Simulation summary

We ran DFT-r2SCAN on SrYSi3 (Cmcm) and found that its interband contribution to ε$_2$ at 0.5 eV is 57, its interband contribution to ε$_2$ at 0.75 eV is 37, its interband contribution to ε$_2$ at 1 eV is 34, its interband contribution to ε$_2$ at 1.25 eV is 31, its interband contribution to ε$_2$ at 1.5 eV is 21 and its interband contribution to ε$_2$ at 2 eV is 13.
When Na3LiZr3Se8 (R-3m) is calculated with DFT-r2SCAN, the ΔE$_f$ is -1.50 eV per atom.
When LaS$_3$Y$_2$ (P-3m1) is calculated with DFT-r2SCAN, the Bader volume averaged over La sites is 22.9 Å3, the Bader volume averaged over Y sites is 15.3 Å3 and the Bader volume averaged over S sites is 27.2 Å3.
When F$_2$NpO$_4$P (Pmmn) is calculated with r²SCAN+rVV10, the a-axis electron effective mass is 8.9 m0 and the electron effective mass along c is 43 m0.